Relaxed structures from a DFT study of interstitial Cu in MgZnSe2 (P-4m2)

They can include metastable forms and reference structures, such as a clean host or a free molecule. Learned potentials proposed many of the starting structures, and made any amorphous part.

A periodic cell (CuMg12Se24Zn12, charge +1), relaxed in r2SCAN+rVV10 with forces of up to 0.16 eV/Å left:
49
Lattice="-4.0806 -8.1612 -5.8158 4.0806 -8.1612 5.8158 -8.1612 4.0806 5.8158" pbc="T T T"
Zn -2.064 -10.15 -2.913
Zn -6.1 -6.136 -2.911
Zn -2.027 -6.132 -2.889
Se -1.987 -12.238 -1.536
Se -6.092 -8.176 -1.542
Se -2.025 -8.164 -1.502
Se -6.116 -4.108 -1.523
Se -2.031 -4.091 -1.527
Mg -4.076 -8.168 -0.001
Mg -8.14 -4.165 0.005
Mg -12.226 -4.076 -0.002
Mg -4.069 -4.093 -0.012
Mg 0.038 -12.219 0.112
Se 0.026 -14.3 1.535
Se -4.043 -10.218 1.51
Se -4.046 -6.132 1.516
Se 0 -6.122 1.505
Se -8.151 -2.143 1.549
Se -4.061 -2.061 1.518
Se 0.017 -2.044 1.507
Se 0.01 -10.169 1.56
Se -8.138 -6.232 1.565
Zn -6.024 -10.274 2.916
Zn -2.03 -10.217 2.935
Zn 2.004 -6.198 2.873
Zn -6.051 -6.073 2.899
Zn -2.018 -6.138 2.907
Zn -6.089 -2.059 2.898
Zn -2.021 -2.042 2.885
Cu -8.06 -8.657 3.114
Se -6.105 -12.275 4.293
Se -2.045 -8.171 4.297
Se 2.059 -8.174 4.295
Se -6.061 -8.139 4.32
Se -6.095 -4.083 4.303
Se -1.962 -4.088 4.267
Se -6.143 -0.014 4.257
Mg -4.013 -4.235 5.73
Mg -4.08 -0.031 5.712
Mg 0.006 -8.191 5.807
Mg -8.14 -4.088 5.815
Mg -8.158 0 5.804
Mg -3.998 -8.255 5.905
Mg 0.019 -4.129 5.853
Se -4.093 -2.118 7.217
Se -4.075 -6.169 7.344
Se 0.023 -6.161 7.342
Zn -6.106 -6.132 8.74
Zn -2.022 -6.137 8.705

A periodic cell (CuMg12Se24Zn12, atomic moments summing to 0.5 μB), relaxed in r2SCAN+rVV10:
49
Lattice="-4.0806 -8.1612 -5.8158 4.0806 -8.1612 5.8158 -8.1612 4.0806 5.8158" pbc="T T T"
Zn -6.125 -6.052 -2.951
Zn -2.067 -6.159 -2.94
Se -2.005 -8.201 -1.57
Se -2.069 -4.127 -1.553
Se -2.098 -12.229 -1.499
Se -6.047 -8.047 -1.549
Se -6.157 -4.055 -1.547
Mg -4.111 -4.125 -0.053
Mg -4.13 -12.2 0.024
Mg -0.034 -12.222 -0.011
Mg -4.03 -8.143 -0.02
Mg -8.162 -4.209 0.015
Mg -0.064 -4.078 0.014
Se -8.18 -6.341 1.392
Se -4.106 -2.042 1.41
Se -0.015 -14.272 1.488
Se -4.119 -10.163 1.532
Se -0.032 -10.191 1.523
Se -4.089 -6.122 1.517
Se -0.001 -6.13 1.522
Se -8.197 -2.108 1.483
Se 0.006 -2.04 1.528
Zn -6.193 -6.207 2.819
Zn -2.072 -10.184 2.898
Zn 1.989 -10.227 2.92
Zn -10.14 -6.166 2.854
Zn -2.049 -6.152 2.893
Zn -6.252 -1.926 2.906
Zn -1.979 -1.897 2.901
Zn -6.109 -10.189 2.989
Zn 1.994 -6.123 2.976
Cu -4.106 -2.771 3.76
Se -6.137 -4.164 4.227
Se -6.125 -12.241 4.322
Se -2.07 -8.164 4.289
Se 2.002 -8.192 4.309
Se -6.138 -8.146 4.318
Se -2.082 -4.123 4.283
Se -6.225 0.084 4.28
Mg -4.09 -0.368 5.611
Mg -4.099 -8.191 5.816
Mg 4.058 -8.167 5.808
Mg -0.039 -8.098 5.807
Mg -8.154 -4.079 5.804
Mg -4.132 -4.08 5.965
Se -0.042 -6.087 7.346
Se -4.131 -6.169 7.357
Se -4.098 -2.077 7.508
Zn -2.091 -6.064 8.721

A periodic cell (CuMg12Se24Zn12, atomic moments summing to 0.5 μB), relaxed in r2SCAN+rVV10 with forces of up to 0.16 eV/Å left:
49
Lattice="-4.0806 -8.1612 -5.8158 4.0806 -8.1612 5.8158 -8.1612 4.0806 5.8158" pbc="T T T"
Cu -2.859 -8.111 -3.639
Zn -6.23 -6.022 -2.811
Se -2.035 -12.218 -1.484
Se -6.107 -8.13 -1.508
Se -2.083 -4.045 -1.484
Se -6.306 -4.036 -1.376
Se -2.01 -8.123 -1.343
Mg -4.085 -12.203 0.039
Mg 0.012 -12.232 0.037
Mg -8.13 -8.131 0.019
Mg -4.171 -4.059 0.012
Mg -0.006 -4.026 0.003
Mg -4.112 -8.116 0.078
Mg 0.075 -8.147 0.107
Mg -8.458 -4.032 0.22
Se 0.018 -6.05 1.542
Se -4.058 -2.017 1.54
Se -0.119 -14.253 1.6
Se -4.09 -10.172 1.559
Se -0.047 -10.215 1.584
Se -8.031 -6.146 1.583
Se -4.051 -6.067 1.573
Se -0.036 -1.984 1.563
Se -8.02 -1.919 1.575
Zn -6.134 -10.162 2.904
Zn 2.005 -10.187 2.928
Zn -2.008 -6.067 2.927
Zn 2.043 -6.072 2.922
Zn -2.063 -2.027 2.944
Zn -10.041 -1.928 2.904
Zn -2.087 -10.219 2.993
Zn -10.033 -6.141 2.956
Zn -6.039 -6.097 2.994
Zn -6.027 -1.978 2.977
Se -6.167 -12.219 4.214
Se -6.107 -8.159 4.342
Se -2.026 -8.117 4.28
Se 1.981 -8.128 4.276
Se -2.035 -4.051 4.336
Se -6.099 -4.037 4.341
Se -6.105 0.068 4.338
Mg -4.039 -8.104 5.815
Mg -0.024 -8.137 5.844
Mg -4.066 -4.046 5.86
Se -0.035 -6.098 7.349
Se -4.13 -6.094 7.359
Se -4.094 -1.997 7.357
Zn -2.072 -6.107 8.697
Mg -4.116 -4.022 11.529

A periodic cell (CuMg12Se24Zn12, charge -1), relaxed in r2SCAN+rVV10 with forces of up to 0.12 eV/Å left:
49
Lattice="-4.0806 -8.1612 -5.8158 4.0806 -8.1612 5.8158 -8.1612 4.0806 5.8158" pbc="T T T"
Zn -6.116 -6.112 -2.912
Se -2.098 -12.243 -1.747
Se -2.046 -8.18 -1.52
Se -6.117 -8.138 -1.52
Se -2.047 -4.05 -1.535
Se -6.109 -4.093 -1.408
Mg -3.923 -12.199 0.038
Mg -0.255 -12.224 0.033
Mg -8.156 -8.135 0
Mg -4.085 -8.102 0.017
Mg -4.055 -4.07 0.027
Mg -0.032 -4.067 0
Mg -8.196 -4.042 -0.02
Se -8.165 -6.08 1.5
Se -0.106 -6.118 1.478
Se -8.134 -2.009 1.523
Se -4.054 -2.015 1.531
Se -0.044 -1.999 1.47
Se 0.082 -14.309 1.552
Se -4.193 -10.076 1.582
Se 0.027 -10.11 1.581
Se -4.095 -6.083 1.573
Zn -2.08 -11.862 1.89
Cu -2.081 -9.531 2.651
Zn -10.233 -6.084 2.821
Zn -6.212 -10.1 2.949
Zn -6.154 -6.113 2.93
Zn -10.15 -2.047 2.927
Zn -6.094 -2.013 2.9
Zn -2.027 -2.01 2.932
Zn 2.03 -10.102 2.958
Zn -2.068 -6.014 2.981
Se -6.147 -12.21 4.264
Se 2 -8.065 4.33
Se -6.109 -4.051 4.285
Se -6.139 0 4.329
Se -6.273 -8.102 4.381
Se -2.112 -7.986 4.39
Se -1.97 -3.996 4.36
Mg -8.165 -12.194 5.793
Mg -4.179 -8.113 5.834
Mg -0.055 -8.123 5.838
Mg -8.157 -4.084 5.798
Mg -4.059 -4.078 5.804
Se -4.116 -2.035 7.301
Se -4.126 -6.083 7.371
Se -0.081 -6.122 7.386
Zn -6.196 -2.054 8.597
Zn -2.097 -6.139 8.734

A periodic cell (CuMg12Se24Zn12, charge -1), relaxed in r2SCAN+rVV10:
49
Lattice="-4.0806 -8.1612 -5.8158 4.0806 -8.1612 5.8158 -8.1612 4.0806 5.8158" pbc="T T T"
Zn -6.102 -6.12 -2.907
Se -1.981 -12.244 -1.551
Se -2.009 -8.177 -1.544
Se -6.088 -8.136 -1.526
Se -6.084 -4.103 -1.524
Se -1.997 -4.078 -1.492
Mg -4.028 -12.234 -0.037
Mg -4.038 -8.211 -0.026
Mg 0.004 -8.142 0.015
Mg -4.05 -4.028 -0.005
Mg -8.083 -8.2 0.058
Mg -8.074 -4.084 0.066
Se -4.019 -6.122 1.387
Se -4.016 -10.224 1.522
Se 0.07 -10.207 1.521
Se 0.179 -6.101 1.464
Se -8.147 -1.996 1.524
Se -4.043 -2.011 1.541
Se 0.07 -2.009 1.492
Se 0.034 -14.276 1.559
Se -8.042 -6.145 1.576
Cu -1.867 -5.617 2.452
Zn -6.089 -10.282 2.873
Zn -1.972 -10.232 2.918
Zn -10.129 -6.126 2.877
Zn -10.158 -2.027 2.93
Zn -6.112 -1.955 2.902
Zn -1.968 -1.974 2.886
Zn 2.071 -10.176 2.981
Zn -5.993 -6.109 3.046
Zn -3.617 -6.247 4.028
Se -1.941 -3.976 4.242
Se -6.155 -8.298 4.279
Se -1.981 -8.263 4.299
Se 2.077 -8.12 4.329
Se -6.18 -3.956 4.27
Se -6.02 0.033 4.326
Se -6.025 -12.234 4.354
Mg -4.08 -4.274 5.733
Mg -8.102 -12.205 5.81
Mg -8.139 -8.178 5.826
Mg -4.079 -8.082 5.847
Mg 0.007 -8.145 5.817
Mg -8.083 0.011 5.806
Se 0.027 -6.096 7.335
Se -3.998 -2.165 7.267
Se -4.026 -6.122 7.535
Zn -5.997 -2.043 8.69
Zn -1.957 -6.092 8.805

A periodic cell (CuMg12Se24Zn12, charge +1), relaxed in r2SCAN+rVV10:
49
Lattice="-4.0806 -8.1612 -5.8158 4.0806 -8.1612 5.8158 -8.1612 4.0806 5.8158" pbc="T T T"
Zn -2.053 -10.201 -2.903
Zn -6.183 -6.132 -2.869
Zn -2.037 -6.124 -2.876
Se -2.067 -12.239 -1.532
Se -6.109 -8.173 -1.539
Se -2.046 -8.163 -1.532
Se -6.087 -4.081 -1.545
Se -2.036 -4.082 -1.536
Mg -0.063 -12.185 -0.002
Mg -8.141 -8.178 -0.001
Mg -4.078 -8.165 -0.001
Mg -0.021 -8.146 0.005
Mg -8.09 -4.145 0.006
Mg -4.063 -4.103 0
Mg -0.011 -4.09 0.001
Mg -0.056 -0.056 -0.006
Se 0.02 -14.283 1.484
Se -4.082 -10.197 1.531
Se -0.007 -10.181 1.528
Se -8.158 -6.155 1.546
Se -4.068 -6.136 1.534
Se -0.002 -6.117 1.523
Se 0 -2.058 1.524
Se -8.166 -2.045 1.493
Se -4.07 -2.045 1.5
Zn -6.118 -10.201 2.883
Zn -2.045 -10.187 2.902
Zn 2.019 -10.199 2.916
Zn -6.105 -6.053 2.867
Zn -2.023 -6.111 2.915
Zn 2.031 -6.114 2.904
Zn -2.039 -2.056 2.897
Zn -6.034 -2.046 2.943
Se -6.109 -12.231 4.332
Se -6.119 -8.176 4.337
Se -2.033 -8.155 4.287
Se 2.023 -8.155 4.279
Se -6.133 -4.077 4.306
Se -2.055 -4.076 4.292
Se -6.12 -0.011 4.304
Cu -6.119 -10.202 5.808
Mg -0.002 -8.157 5.809
Mg -4.025 -8.098 5.832
Mg -4.078 -4.063 5.823
Mg -0.019 -4.06 5.809
Se -0.004 -6.107 7.331
Se -4.087 -6.086 7.37
Se -4.081 -2.037 7.356
Zn -2.034 -6.193 8.689

A periodic cell (CuMg12Se24Zn12, charge +2, atomic moments summing to 0.7 μB), relaxed in r2SCAN+rVV10 with forces of up to 0.15 eV/Å left:
49
Lattice="-4.0806 -8.1612 -5.8158 4.0806 -8.1612 5.8158 -8.1612 4.0806 5.8158" pbc="T T T"
Zn -2.061 -10.203 -2.909
Zn -6.189 -6.13 -2.864
Zn -2.033 -6.126 -2.826
Se -6.102 -8.174 -1.555
Se -2.074 -12.24 -1.54
Se -2.048 -8.178 -1.526
Se -6.071 -4.085 -1.549
Se -2.033 -4.074 -1.525
Mg -0.078 -12.177 -0.007
Mg -4.087 -8.167 -0.003
Mg -0.033 -8.152 0.022
Mg -8.066 -4.155 -0.001
Mg -4.059 -4.111 0.012
Mg -0.008 -4.095 0.005
Mg -0.065 -0.066 -0.019
Se 0.051 -14.289 1.49
Se -4.066 -10.198 1.529
Se -0.007 -10.189 1.541
Se -4.069 -6.149 1.547
Se -0.006 -6.116 1.53
Se -0.003 -2.058 1.526
Se -8.188 -2.046 1.506
Se -4.075 -2.045 1.499
Se -8.161 -6.168 1.555
Zn -6.115 -10.198 2.818
Zn -6.104 -6.034 2.848
Zn -2.044 -10.184 2.918
Zn 2.015 -10.2 2.922
Zn -2.023 -6.111 2.924
Zn 2.021 -6.114 2.904
Zn -2.046 -2.058 2.895
Zn -6.02 -2.047 2.943
Se -6.102 -12.201 4.334
Se -6.115 -8.207 4.345
Se -2.029 -8.153 4.29
Se 2.018 -8.151 4.273
Se -6.151 -4.078 4.31
Se -2.065 -4.073 4.284
Se -6.122 -0.006 4.299
Cu -6.116 -10.202 5.81
Mg -4.006 -8.08 5.838
Mg -0.001 -8.15 5.814
Mg -4.083 -4.06 5.812
Mg -0.03 -4.053 5.798
Mg -4.05 -0.019 5.792
Se 0.002 -6.092 7.329
Se -4.087 -6.071 7.384
Se -4.095 -2.031 7.353
Zn -2.024 -6.204 8.665

A periodic cell (CuMg24Se48Zn24, charge +1), relaxed in r2SCAN+rVV10:
97
Lattice="0 8.1612 11.6317 8.1612 -12.2419 0 8.1612 12.2419 0" pbc="T T T"
Mg 8.159 -4.078 0.001
Mg 8.156 0.002 0.004
Mg 8.158 4.088 0.007
Se 8.156 -10.196 1.512
Se 8.159 -6.129 1.524
Se 4.09 -2.032 1.516
Se 8.16 -2.04 1.529
Se 12.229 -2.034 1.515
Se 4.089 2.045 1.514
Se 8.158 2.045 1.525
Se 12.227 2.045 1.515
Se 4.08 6.126 1.527
Se 8.159 6.139 1.527
Se 12.239 6.126 1.527
Se 8.158 10.214 1.508
Zn 6.116 -6.109 2.898
Zn 10.202 -6.106 2.898
Zn 6.127 -2.043 2.911
Zn 10.193 -2.041 2.912
Zn 6.126 2.049 2.908
Zn 2.098 2.113 2.905
Zn 10.19 2.051 2.909
Zn 14.216 2.112 2.907
Zn 6.117 6.115 2.902
Zn 10.202 6.118 2.901
Zn 6.059 10.14 2.903
Zn 10.259 10.147 2.903
Cu 8.177 12.247 2.915
Se 6.116 -4.08 4.286
Se 10.2 -4.078 4.287
Se 2.043 0.008 4.304
Se 6.111 0.004 4.283
Se 10.21 0.006 4.283
Se 14.284 0.006 4.296
Se 2.034 4.101 4.299
Se 6.117 4.084 4.287
Se 10.197 4.087 4.287
Se 14.28 4.1 4.3
Se 6.122 8.153 4.296
Se 10.194 8.157 4.294
Mg 8.156 -8.146 5.825
Mg 8.156 -4.073 5.81
Mg 8.16 0.007 5.807
Mg 4.086 4.089 5.818
Mg 8.156 4.08 5.816
Mg 12.227 4.088 5.818
Mg 4.071 8.162 5.816
Mg 8.158 8.156 5.825
Mg 12.243 8.162 5.814
Mg 4.129 0.01 5.862
Mg 12.197 0.009 5.856
Mg 8.159 12.251 5.915
Se 8.159 -6.108 7.34
Se 8.159 -2.032 7.333
Se 8.159 2.038 7.34
Se 4.073 2.054 7.347
Se 12.247 2.051 7.344
Se 4.084 6.127 7.338
Se 8.159 6.119 7.341
Se 12.234 6.126 7.337
Se 4.091 10.202 7.339
Se 12.228 10.2 7.339
Se 8.159 10.186 7.357
Se 8.159 14.312 7.364
Zn 6.117 -2.029 8.703
Zn 10.201 -2.03 8.702
Zn 6.122 2.047 8.722
Zn 10.199 2.046 8.719
Zn 2.043 6.123 8.706
Zn 6.122 6.119 8.723
Zn 10.198 6.119 8.722
Zn 14.275 6.124 8.704
Zn 6.118 10.202 8.74
Zn 10.2 10.201 8.74
Zn 6.114 14.289 8.741
Zn 10.204 14.288 8.741
Se 6.107 -0.001 10.098
Se 10.209 -0.001 10.097
Se 2.045 4.096 10.107
Se 6.122 4.081 10.107
Se 10.195 4.08 10.104
Se 14.272 4.098 10.106
Se 2.057 8.169 10.083
Se 6.121 8.159 10.106
Se 10.193 8.158 10.105
Se 14.254 8.169 10.082
Se 6.124 12.248 10.109
Se 10.192 12.247 10.109
Mg 8.154 -4.07 11.526
Mg 8.158 0.049 11.579
Mg 4.086 4.078 11.629
Mg 12.229 4.077 11.627
Mg 4.082 8.168 11.62
Mg 12.229 8.166 11.621
Mg 4.082 12.256 11.626
Mg 12.232 12.256 11.627
Mg 8.158 16.286 11.588

A periodic cell (CuMg24Se48Zn24, charge -1), relaxed in r2SCAN+rVV10:
97
Lattice="0 8.1612 11.6317 8.1612 -12.2419 0 8.1612 12.2419 0" pbc="T T T"
Mg 12.215 -4.053 0.016
Mg 0.013 0.01 0.001
Mg 12.177 0.009 0.001
Mg 8.142 8.188 0.007
Mg 4.288 -0.021 0.086
Mg 7.904 -0.019 0.089
Se 8.12 -10.201 1.533
Se 8.134 -6.156 1.533
Se 3.98 -2.165 1.539
Se 8.233 -2.16 1.539
Se 12.247 -2.018 1.538
Se 12.243 2.041 1.531
Se 3.985 2.16 1.546
Se 8.224 2.162 1.54
Se 12.226 6.085 1.526
Se 4.058 6.166 1.544
Se 8.13 6.165 1.535
Se 8.122 10.221 1.534
Zn 6.095 0.371 1.974
Cu 6.114 2.774 2.558
Zn 6.097 -6.158 2.92
Zn 10.173 -6.11 2.922
Zn 6.112 -2.129 2.866
Zn 10.224 -2.064 2.932
Zn 1.987 2.092 2.925
Zn 10.216 2.096 2.926
Zn 14.259 2.05 2.925
Zn 10.179 6.136 2.897
Zn 6.095 6.218 2.944
Zn 10.149 10.171 2.926
Zn 6.106 10.256 2.931
Se 6.103 -4.149 4.309
Se 10.189 -4.092 4.328
Se 2.029 0.011 4.271
Se 10.181 0.014 4.273
Se 14.265 0.032 4.321
Se 1.971 4.107 4.324
Se 10.21 4.119 4.314
Se 14.255 4.071 4.325
Se 10.173 8.144 4.323
Se 6.1 8.244 4.328
Se 6.109 -0.167 4.44
Se 6.093 4.255 4.364
Mg 8.137 -4.085 5.837
Mg 4.035 -0.043 5.844
Mg 8.177 -0.043 5.848
Mg 12.202 0.023 5.806
Mg 4.031 4.077 5.799
Mg 8.153 4.073 5.797
Mg 4.063 8.159 5.848
Mg 8.139 8.158 5.846
Mg 12.226 8.158 5.829
Mg 8.17 12.266 5.803
Mg 12.221 4.11 5.858
Mg 16.28 4.113 5.864
Se 4.065 2.036 7.324
Se 8.151 2.034 7.328
Se 12.236 2.049 7.347
Se 4.018 6.101 7.334
Se 8.18 6.097 7.331
Se 4.032 10.23 7.323
Se 8.176 10.232 7.321
Se 8.135 14.29 7.345
Se 8.145 -6.1 7.395
Se 8.179 -2.072 7.393
Se 12.212 6.14 7.389
Se 12.201 10.169 7.392
Zn 6.101 6.088 8.634
Zn 6.106 10.228 8.64
Zn 6.109 -2.052 8.725
Zn 6.109 2.038 8.705
Zn 10.186 2.046 8.708
Zn 6.105 14.28 8.745
Zn 10.192 14.289 8.697
Zn 10.214 -2.081 8.789
Zn 14.256 6.134 8.753
Zn 2.036 6.162 8.781
Zn 10.164 6.161 8.779
Zn 10.164 10.156 8.776
Se 6.098 8.154 9.9
Se 6.104 0.001 10.098
Se 10.179 0.015 10.097
Se 6.101 4.077 10.089
Se 10.193 4.074 10.1
Se 14.258 4.082 10.12
Se 14.259 8.167 10.142
Se 6.104 12.235 10.102
Se 10.19 12.256 10.085
Se 10.166 16.313 10.095
Se 2.128 8.159 10.207
Se 10.067 8.159 10.204
Mg 8.144 -0.017 11.627
Mg 4.046 4.023 11.606
Mg 8.151 4.024 11.612
Mg 12.219 12.224 11.62
Mg 4.053 12.3 11.624
Mg 8.159 12.299 11.613

A periodic cell (CuMg24Se48Zn24, charge +2, atomic moments summing to 0.7 μB), relaxed in r2SCAN+rVV10:
97
Lattice="0 8.1612 11.6317 8.1612 -12.2419 0 8.1612 12.2419 0" pbc="T T T"
Mg 8.163 4.089 0.003
Se 8.167 -10.206 1.518
Se 8.164 -6.141 1.529
Se 4.097 -2.033 1.517
Se 8.161 -2.045 1.53
Se 12.22 -2.038 1.514
Se 4.104 2.042 1.512
Se 8.165 2.043 1.524
Se 12.228 2.041 1.511
Se 4.083 6.122 1.527
Se 8.162 6.144 1.531
Se 12.242 6.124 1.528
Se 8.157 10.222 1.518
Zn 6.118 -6.107 2.895
Zn 10.209 -6.104 2.895
Zn 6.132 -2.043 2.913
Zn 10.187 -2.043 2.915
Zn 6.139 2.048 2.908
Zn 10.192 2.047 2.906
Zn 2.125 2.128 2.898
Zn 14.209 2.124 2.897
Zn 6.117 6.109 2.898
Zn 10.206 6.111 2.898
Zn 6.039 10.125 2.9
Zn 10.274 10.13 2.9
Cu 8.179 12.25 2.901
Se 6.119 -4.081 4.286
Se 10.202 -4.081 4.288
Se 2.037 0.007 4.301
Se 6.116 0.004 4.283
Se 10.216 0.005 4.283
Se 14.297 0.004 4.293
Se 2.044 4.101 4.302
Se 6.126 4.081 4.288
Se 10.203 4.081 4.286
Se 14.285 4.098 4.3
Se 6.123 8.146 4.298
Se 10.197 8.15 4.296
Mg 8.163 -8.146 5.824
Mg 8.159 -4.073 5.809
Mg 8.165 0.005 5.803
Mg 4.098 4.088 5.82
Mg 8.165 4.076 5.814
Mg 12.23 4.086 5.818
Mg 4.07 8.158 5.817
Mg 8.16 8.15 5.825
Mg 12.249 8.159 5.814
Mg 4.134 0.009 5.86
Mg 12.201 0.008 5.855
Mg 8.162 12.25 5.931
Se 8.162 -6.109 7.342
Se 8.163 -2.033 7.334
Se 8.162 2.033 7.343
Se 12.25 2.048 7.347
Se 4.089 6.123 7.342
Se 8.161 6.112 7.345
Se 12.235 6.123 7.339
Se 4.096 10.2 7.339
Se 12.231 10.198 7.341
Se 4.077 2.051 7.352
Se 8.163 10.178 7.365
Se 8.164 14.317 7.373
Zn 6.12 -2.024 8.696
Zn 10.206 -2.025 8.695
Zn 6.126 2.047 8.719
Zn 10.2 2.046 8.714
Zn 2.046 6.119 8.699
Zn 6.125 6.117 8.722
Zn 10.198 6.117 8.718
Zn 14.276 6.12 8.697
Zn 6.119 10.2 8.739
Zn 10.206 10.2 8.74
Zn 6.116 14.288 8.74
Zn 10.21 14.288 8.743
Se 6.112 -0.002 10.098
Se 10.217 -0.002 10.095
Se 2.05 4.097 10.108
Se 6.127 4.077 10.107
Se 10.196 4.076 10.103
Se 14.274 4.098 10.106
Se 2.069 8.168 10.074
Se 6.129 8.157 10.104
Se 10.196 8.155 10.102
Se 14.254 8.168 10.074
Se 6.132 12.246 10.107
Se 10.197 12.245 10.109
Mg 8.161 -4.071 11.499
Mg 8.165 0.051 11.565
Mg 4.092 4.075 11.626
Mg 8.162 4.077 11.628
Mg 12.229 4.072 11.621
Mg 4.091 8.164 11.614
Mg 8.162 8.159 11.63
Mg 12.231 8.162 11.615
Mg 4.092 12.257 11.619
Mg 12.235 12.258 11.623
Mg 8.161 16.284 11.578

A periodic cell (CuMg12Se24Zn12, charge -1), relaxed in r2SCAN+rVV10:
49
Lattice="-4.0806 -8.1612 -5.8158 4.0806 -8.1612 5.8158 -8.1612 4.0806 5.8158" pbc="T T T"
Zn -6.145 -6.188 -2.778
Se -2.01 -12.304 -1.494
Se -2.022 -8.18 -1.51
Se -6.142 -4.096 -1.54
Se -2.046 -4.059 -1.488
Se -6.11 -8.168 -1.38
Mg -4.048 -8.202 0.036
Mg 0 -8.196 0.027
Mg -4.113 -4.15 0.012
Mg -8.174 -4.124 0.003
Mg 0.033 -0.165 0.062
Se 0.114 -14.242 1.504
Se -4.089 -10.264 1.509
Se -0.034 -10.234 1.532
Se -4.031 -6.173 1.538
Se -0.019 -6.163 1.519
Se -8.111 -6.146 1.541
Se -4.217 -2.172 1.539
Se -8.184 -2.084 1.534
Se 0.165 -2.183 1.57
Zn -2.03 -0.985 2.087
Zn -6.128 -10.247 2.883
Zn -2.079 -10.222 2.899
Zn 2.01 -10.208 2.891
Zn -6.062 -6.146 2.89
Zn -6.17 -2.151 2.934
Zn -10.109 -6.173 2.959
Zn -2.024 -6.067 2.998
Zn -10.154 -2.027 2.968
Se 2.02 -8.122 4.21
Se -2.064 -3.991 4.166
Se -6.134 -12.279 4.288
Se -6.094 -8.202 4.254
Se -2.066 -8.192 4.272
Se -6.124 -4.16 4.343
Se -6.127 -0.062 4.275
Mg -3.981 -4.132 5.749
Mg -0.106 -4.075 5.689
Mg -8.109 -8.165 5.794
Mg -4.086 -8.208 5.819
Mg -8.145 -0.048 5.829
Mg -4.103 -0.029 5.833
Mg -0.081 -8.31 5.855
Cu 2.023 -7.165 6.653
Se -4.117 -6.155 7.329
Se -0.127 -6.052 7.278
Se -4.069 -2.094 7.308
Zn -6.115 -2.036 8.647
Zn -2.111 -6.167 8.745

A periodic cell (CuMg12Se24Zn12, charge +2, net moment 1 μB), relaxed in HSE06:
49
Lattice="-4.0806 -8.1612 -5.8158 4.0806 -8.1612 5.8158 -8.1612 4.0806 5.8158" pbc="T T T"
Cu -4.06 -8.143 -2.923
Zn -6.214 -6.026 -2.933
Se -2.059 -12.25 -1.535
Se -6.092 -8.158 -1.537
Se -2.056 -8.131 -1.516
Se -6.114 -4.063 -1.525
Se -2.054 -4.028 -1.527
Mg -8.16 -4.06 -0.015
Mg -4.089 -4.072 0
Mg -4.086 -8.145 0.128
Se 0.013 -14.309 1.522
Se -4.078 -10.221 1.52
Se -0.018 -10.228 1.512
Se -8.129 -6.095 1.504
Se -4.09 -6.078 1.535
Se -0.017 -6.05 1.514
Se -8.126 -2.021 1.492
Se -4.111 -2.019 1.487
Se -0.016 -1.983 1.522
Zn -6.12 -10.194 2.887
Zn -2.054 -10.186 2.902
Zn -10.113 -6.177 2.884
Zn -6.114 -6.106 2.931
Zn -2.055 -6.115 2.904
Zn -2.153 -2.125 2.889
Zn -6.117 -2.03 2.916
Zn -10.086 -1.922 2.883
Se 1.999 -8.142 4.234
Se -6.081 -12.235 4.254
Se -6.097 -8.166 4.273
Se -2.041 -8.151 4.266
Se -6.148 -4.062 4.294
Se -2.053 -4.084 4.298
Se -6.077 0.03 4.269
Mg -8.14 -8.096 5.711
Mg -8.133 -0.021 5.711
Mg -0.014 -8.154 5.777
Mg -4.064 -8.136 5.793
Mg -4.105 -4.075 5.806
Mg -0.015 -4.068 5.805
Mg -8.107 -4.054 5.873
Mg -4.112 0.005 5.854
Se -4.074 -6.111 7.313
Se -0.012 -6.123 7.292
Se -4.068 -2.037 7.317
Zn -6.105 -6.097 8.664
Zn -2.043 -6.104 8.686
Zn -6.11 -2.027 8.666
Mg -4.084 -4.064 11.435

A periodic cell (CuMg12Se24Zn12, charge +1), relaxed in HSE06:
49
Lattice="-4.0806 -8.1612 -5.8158 4.0806 -8.1612 5.8158 -8.1612 4.0806 5.8158" pbc="T T T"
Cu -4.06 -8.144 -2.915
Zn -6.183 -6.053 -2.93
Se -2.05 -12.237 -1.543
Se -6.117 -8.15 -1.536
Se -2.032 -8.126 -1.522
Se -6.121 -4.06 -1.525
Se -2.053 -4.037 -1.533
Mg -8.188 -8.151 0.03
Mg -8.163 -4.064 -0.014
Mg -4.086 -4.071 -0.008
Mg -4.08 -8.148 0.068
Se -0.005 -14.266 1.492
Se -4.078 -10.21 1.51
Se -0.012 -10.21 1.503
Se -8.137 -6.098 1.509
Se -4.084 -6.091 1.521
Se -0.012 -6.075 1.499
Se -8.148 -2.031 1.508
Se -4.096 -2.022 1.492
Se -0.003 -2.018 1.487
Zn -6.117 -10.195 2.892
Zn -2.046 -10.187 2.898
Zn -10.151 -6.14 2.887
Zn -6.108 -6.112 2.922
Zn -2.044 -6.115 2.898
Zn -2.096 -2.085 2.884
Zn -10.158 -1.955 2.891
Zn -6.116 -2.033 2.905
Se 2.016 -8.139 4.245
Se -6.102 -12.234 4.27
Se -6.101 -8.163 4.282
Se -2.042 -8.151 4.273
Se -6.133 -4.066 4.291
Se -2.039 -4.077 4.285
Se -6.09 0.022 4.271
Mg -8.153 -8.11 5.745
Mg -8.147 -0.014 5.739
Mg -4.066 -8.153 5.805
Mg -0.003 -8.153 5.779
Mg -4.082 -4.073 5.795
Mg -0.003 -4.067 5.796
Mg -8.118 -4.062 5.859
Se -4.075 -6.111 7.31
Se -0.009 -6.117 7.297
Se -4.07 -2.038 7.316
Zn -6.115 -6.095 8.674
Zn -2.043 -6.103 8.694
Zn -6.119 -2.019 8.679
Mg -4.092 -4.06 11.52
